We ran PBE0-D3(BJ)/SMD//B3LYP-D4 on the H3O⁺-promoted hydrolysis of the Si–N bond of the Si3N4 model cluster Si(OH)3-NH2 in water (associative attack at 1 molar etchant, with 6 more water molecules included explicitly) (remark: this method missed its lab check; the change with temperature is unreliable; ωB97M-V's Si-N barriers are far below those from measured etch rates) and found that its log10 of the per-bond transition state theory rate in s⁻¹ at 80 °C in 1 M etchant is 8.4 and its log10 of the per-bond transition state theory rate in s⁻¹ at 160 °C in 1 M etchant is 8.4.

When wet-chemical oxidation of the Ge–Ge bond in the germanium model GeF3-GeH3 with aqueous H2O2 as the oxidant (1 M etchant, +3 explicit H2O, multi-step oxidation) is calculated with r2SCAN-D4/SMD//B3LYP-D4 (remark: this method missed its lab check; the change with temperature is unreliable; B3LYP-D4 and ωB97M-V disagree, so the saddle may be misplaced; ωB97M-V's barriers for Ge and SiGe are far above those from measured etch rates), the log10 of the per-bond transition state theory rate in s⁻¹ at 80 °C in 1 M etchant is 2.9.

We ran r2SCAN-D4/SMD//B3LYP-D4 on the cleavage of the Si-N bond in Si(OH)3-NH2 (Si3N4 cluster model) by aqueous HF in the presence of acetic acid (1 M pre-complexed etchant, +3 explicit H2O, associative route) (remark: this method missed its lab check; the change with temperature is unreliable; ωB97M-V's Si-N barriers are far below those from measured etch rates) and found that its log10 of the pseudo-first-order Eyring rate constant per bond in s⁻¹ at 80 °C and 1 mol/L preassociated etchant is 10.7.

When the reaction in which aqueous F⁻ cleaves the Si-Cl bond of SiCl2(OH)-Cl (associative attack at 1 molar etchant, with 3 more water molecules included explicitly) is calculated with r2SCAN-D4/SMD//B3LYP-D4 (remark: this method missed its lab check; the change with temperature is unreliable), the log10 of the per-bond transition state theory rate in s⁻¹ at 80 °C in 1 M etchant is 6.4.

When the wet-etch step in which HF in water breaks the Si-O bond of the SiO2 cluster model Si(OSiH3)F2-OSiH3 (associative attack at 1 molar etchant, with 4 more water molecules included explicitly) is calculated with PBE0-D3(BJ)/SMD//B3LYP-D4 (remark: this method missed its lab check; the change with temperature is unreliable), the log10 of the per-bond transition state theory rate in s⁻¹ at 80 °C in 1 M etchant is 3.3.

When the acid hydrolysis of the Si–Si bond in the silicon cluster model SiH2(SiH3)-SiH3 by H3O⁺ in aqueous solution (reactants plus 3 explicit H2O, etchant conc. 1 M, direct non-adduct route) is calculated with DLPNO-CCSD(T)/CBS//B3LYP-D4 plus ωB97M-V/SMD solvation (remark: this method missed its lab check; the change with temperature is unreliable; probably too high, as the hydronium must stay beside the bond), the log10 of the per-bond transition state theory rate in s⁻¹ at 80 °C in 1 M etchant is -17.3 and the log10 of the per-bond transition state theory rate in s⁻¹ at 160 °C in 1 M etchant is -13.5.

We ran PBE0-D3(BJ)/SMD//B3LYP-D4 on Si–O bond rupture in Si(OH)3-OH on reaction with HF in aqueous medium (associative attack at 1 molar etchant, with 2 more water molecules included explicitly) (remark: this method missed its lab check; the change with temperature is unreliable) and found that its log10 of the per-bond transition state theory rate in s⁻¹ at 80 °C in 1 M etchant is 1.4.

When the aqueous cleavage of the Si-N bond of Si(OH)F2-NHSiH3 (a cluster model of silicon nitride) by HF2⁻ (3 further explicit waters, etchant at 1 mol/L, associative path) is calculated with ωB97M-V/C-PCM//B3LYP-D4 (remark: this method missed its lab check; the change with temperature is unreliable; ωB97M-V's Si-N barriers are far below those from measured etch rates), the log10 of the per-bond transition state theory rate in s⁻¹ at 80 °C in 1 M etchant is 8.2.

When the reaction in water of the HF2⁻ anion with the silicon nitride model compound SiF3-NHSiH3 to break the Si–N bond (associative attack at 1 molar etchant, with 3 more water molecules included explicitly) is calculated with r2SCAN-D4/SMD//B3LYP-D4 (remark: this method missed its lab check; the change with temperature is unreliable; ωB97M-V's Si-N barriers are far below those from measured etch rates), the log10 of the per-bond transition state theory rate in s⁻¹ at 80 °C in 1 M etchant is 8.3.

We ran LC-ωPBE-D3(BJ)/SMD//B3LYP-D4 on Zr–O bond cleavage by HCl in the zirconium silicate cluster model Zr(OH)3-OSi(OH)3 in aqueous solution (3 additional explicit water molecules, 1 M preassociated etchant, incoming ligand binds to the metal first) (remark: this method missed its lab check; the change with temperature is unreliable; the vibrations don't confirm a saddle; the metal has fewer neighbors than in many solids, so may react far more easily than its film; the metal may hold too few waters; ωB97M-V's barriers on metals are below measured ones; forms with a further bridge, which can be much lower, were left out) and found that its log10 of the pseudo-first-order Eyring rate constant per bond in s⁻¹ at 80 °C and 1 mol/L preassociated etchant is 2.6.

When the aqueous cleavage of the Si-H bond of Si(OH)F2-H by HF (3 further explicit waters, etchant at 1 mol/L, associative path) is calculated with ωB97M-V/C-PCM//B3LYP-D4 (remark: this method missed its lab check; the change with temperature is unreliable), the log10 of the per-bond transition state theory rate in s⁻¹ at 80 °C in 1 M etchant is 1.5.

When the reaction Si(OH)3-SiH3 + HF2⁻ (Si-Si cleavage, aqueous, Si cluster model) (no further explicit waters, etchant at 1 mol/L, associative path) is calculated with PBE0-D3(BJ)/SMD//B3LYP-D4 (remark: this method missed its lab check; the change with temperature is unreliable; B3LYP-D4 and ωB97M-V disagree, so the saddle may be misplaced; with so few waters the separated reactants lie too high, so the etchant seems too reactive), the log10 of the per-bond transition state theory rate in s⁻¹ at 80 °C in 1 M etchant is 5.4.